DFT results

| crystal | method | remark | electron Schottky barrier [eV] | hole Schottky barrier [eV] |
|---|---|---|---|---|
| Cmcm TiSi2(021) on Pnma SrCaGe(100) | r2SCAN+rVV10 with HSE06 band edges | this method failed a lab check: a barrier's change between two metals on one substrate | 0.72 | 0.14 |
| TaB deposited on CdTe (001) | r2SCAN with HSE06 band edges | this method failed its lab check | 0.58 | 0.66 |